Re_2 cluster on graphene (lowest-energy isomer identified, without surface reaction) was studied in r²SCAN+rVV10 (remark: this method missed its lab check), where its binding energy per atom against isolated adatoms (positive if bound) equals 2.31 eV, its energy to detach one atom as an isolated adatom equals 4.61 eV, its energy per atom relative to the bulk metal equals 5.44 eV and its binding energy per atom against free atoms (positive if bound) equals 2.52 eV.
Within rev-vdW-DF2, the reaction CHOH* → CH* + OH* on Ir(111) precovered with 7.8 CH per nm² (simulation cell of 1.03 nm² in the surface plane) is found to have a C-O distance in the transition state (breaking bond) of 2.11 Å, a magnitude of the transition state's imaginary frequency (rigid slab) of 323 cm-1, a net Bader charge on the adsorbate in the transition state of -0.53 e and a zero-point correction to the forward barrier of -0.07 eV.
gaseous SnMe3I (name: iodotrimethyltin) was studied in ωB97X-D3(BJ), where its zero-point energy equals 2.980 eV.
Within r²SCAN on r²SCAN+rVV10 geometries, a surface Co atom (bonded to 9 Co, and to Hf of the adsorbate; 0.2 Å below the adsorbate-free surface's top heavy atom) beside intact adsorbed HfCl4 on bare Co(0001) (coverage 1.19 per nm²) is found to have a Bader charge of Co (ground state) of -0.46 e, a Bader charge of Co (with the core hole, counting its charge) of -0.47 e, a local spin moment of Co (ground state) of 1.34 μB and a local spin moment of Co (with the core hole) of 0.23 μB.
Within r²SCAN+rVV10, polar orthorhombic (Pca21) ZrO2 with Mg on 3.12% of the cation sites and W on 3.12% of the cation sites (stress-free, one quasi-random Zr30MgWO64 cell) is found to have an effective coordination number of O of 3.3 and a mean bond length of O of 2.132 Å.
a 3-layer stack of MoS2 in AbA BcB CaC stacking (sites lettered from the bottom, anions in capitals, doped by two symmetric gates, carriers at 300 K, atoms held fixed, steps are vacuum above minus below, each extrapolated to the plane midway between the outermost atoms) was studied in r²SCAN+rVV10 (remark: this method missed its lab check), where its electrostatic potential step with 3×10¹³ electrons per cm² equals -20.0 mV.
a regular Zn-O bond near the interface of amorphous HfO2 on amorphous In3GaZn2O8 (0.9 Å into the amorphous HfO2 from interface 1, total charge 0, reaction: among the atoms of Zn-O + HF, a step that breaks O-H and Hf-O and forms Zn-O, O-Hf and O-H) was studied in r²SCAN + harmonic transition-state theory (remark: one path at one site in one model; a more direct path may be much lower; more than one step, with one saddle converged; only H's modes are counted; no tunnelling; not checked against measurements), where its kinetic isotope effect on the forward rate, hydrogen over deuterium (at 125 °C) equals 2.1, its kinetic isotope effect on the forward rate, hydrogen over deuterium (at 400 °C) equals 1.7, its kinetic isotope effect on the reverse rate, hydrogen over deuterium (at 125 °C) equals 2.2 and its kinetic isotope effect on the reverse rate, hydrogen over deuterium (at 400 °C) equals 1.8.
Within transition-state theory on rev-vdW-DF2//r²SCAN+rVV10, the etch step (*N)2(*NH)Si(OCH3) + H2O(g) → (*N)2Si(OCH3)(OH)···*NH2 (H2O adding across the Si-N back bond (to *NH)) on β-Si3N4(0001) slab capped with 6.0 NH2/nm² and 6.0 NH/nm² (periodic slab with a lateral area of 1.50 nm²) (remark: r2SCAN+rVV10 missed its lab check on barriers) is found to have a log10 of the rate of crossing the barrier in s⁻¹ (from the gas at 1 Torr, per free site, 25 °C) of -21.2, a log10 of the rate of crossing the barrier in s⁻¹ (from the gas at 1 Torr, per free site, 250 °C) of -11.5, a log10 of the rate of crossing the barrier in s⁻¹ (from the gas at 1 Torr, per free site, 600 °C) of -6.2, a log10 of the rate constant of crossing the barrier in s⁻¹ (from the adsorbed state, 25 °C) of -18.3, a log10 of the rate constant of crossing the barrier in s⁻¹ (from the adsorbed state, 250 °C) of -5.6 and a log10 of the rate constant of crossing the barrier in s⁻¹ (from the adsorbed state, 600 °C) of 1.2.
A surface Ru atom (bonded to 9 Ru, and to C of the adsorbate; 1.2 Å below the adsorbate-free surface's top heavy atom) beside the adsorbed product of the step RuCp2 → Ru(C5H5)* + C5H5* on Ru(0001), with a quarter layer of O in hcp hollows (2×2) (coverage 0.99 per nm²) was studied in r²SCAN ΔSCF on r²SCAN+rVV10 geometries (remark: its lab check passed, but had no case like this; the product may have lower forms), where its core-level Ru 3d5/2 binding energy (from the Fermi level, calibrated to one measured line) equals 279.65 eV, its core-level Ru 3d5/2 binding-energy shift (relative to the substrate's own line) equals -0.35 eV, its initial-state part of the Ru 3d5/2 shift (relative to the substrate's own line) equals -0.32 eV and its final-state (screening) part of the Ru 3d5/2 shift (relative to the substrate's own line) equals -0.03 eV.
Within B2GP-PLYP-D3(BJ)//ωB97X-D3(BJ), gaseous TiOI (name: iodooxotitanium) (remark: not checked against measurements; probably a little low, as the bonds to iodine come out too short) is found to have an anion vertical detachment energy of 1.56 eV.
OsAl (Pm-3m) (stoichiometric crystal) was studied in PBEsol + transition-state theory with r²SCAN vibrations (remark: the same calculation in r2SCAN missed its lab check on diffusion in compounds; a lower path may exist), where its Arrhenius activation energy at 300 °C of the net-transport (not tracer) diffusivity of whole formula units equals 5.32 eV, its log10 of the net-transport (not tracer) diffusivity of whole formula units in cm²/s at 100 °C equals -70.0, its log10 of the net-transport (not tracer) diffusivity of whole formula units in cm²/s at 300 °C equals -44.9 and its log10 of the net-transport (not tracer) diffusivity of whole formula units in cm²/s at 400 °C equals -38.0.
the gas-phase dissociative electron attachment e⁻ + Si(vinyl)Cl → Si(vinyl) + Cl⁻ was studied in r²SCAN-D4//ωB97X-D3(BJ) (remark: not checked against measurements), where its thermochemical threshold energy at 0 K equals 0.86 eV.
Within CCSD(T)//ωB97X-D3(BJ), the electron-induced cleavage of a free Si(OH)4 molecule into neutral Si(OH)3, the OH⁺ fragment ion and 2 outgoing electrons (remark: not checked against measurements) is found to have a thermochemical threshold energy at 0 K of 18.85 eV.
Within r²SCAN+rVV10, tetragonal (P42/nmc) ZrO2 with La on 12.5% of the cation sites and compensating vacancies on 3.12% of the O sites, with the dopants clustered on neighbouring sites (stress-free, Zr28La4O62 cell) (remark: this method missed its lab check; the tetragonal cell is distorted, and is tetragonal only on average; the atoms moved further after the cell was relaxed, which leaves some stress) is found to have a mean static permittivity (at fixed strain) of 32.4, a lowest principal static permittivity (at fixed strain) of 24.2, a middle principal static permittivity (at fixed strain) of 33.5 and a highest principal static permittivity (at fixed strain) of 39.5.
A C atom (in C5H5; bonded to H and 2 C; one of 4 alike) of reacted MgCp2 (split into C5H5Mg (on O and Zn) and C5H5 (on In)) on clean amorphous InGaZnO4 (adsorption density 0.86 nm⁻²) was studied in PBEsol ΔSCF on r²SCAN+rVV10 geometries (remark: its lab check passed, but had no case like this; one small patch, and a learned potential made the glass; other products may be lower), where its core-level C 1s binding energy (from the vacuum level of the adsorbate-free surface, calibrated to one measured line) equals 289.40 eV.
the gas-phase dissociative ionization e⁻ + YCl2(NEtMe) → YCl(NEtMe) + Cl⁺ + 2 e⁻ was studied in ωB97M-V//ωB97X-D3(BJ) (remark: not checked against measurements), where its thermochemical threshold energy at 0 K equals 18.41 eV.